the decomposition of *CCHCO to *CHC and *CO on CH$_{3}$C-modified Ir(111) (CH$_{3}$C coverage 4.8 nm⁻²) (supercell area of 1.03 nm²) was studied in harmonic transition-state theory on rev-vdW-DF2 (remark: this method missed its lab check on clean surfaces' barriers), where its log₁₀ of the forward rate constant k$_{f}$ (s⁻¹) at 200 °C equals 4.6, its log₁₀ of the forward rate constant k$_{f}$ (s⁻¹) at 300 °C equals 6.2, its log₁₀ of the forward rate constant k$_{f}$ (s⁻¹) at 400 °C equals 7.4 and its log10 of the reverse rate constant in s⁻¹ at 300 °C, per site at unit coverages equals 4.5.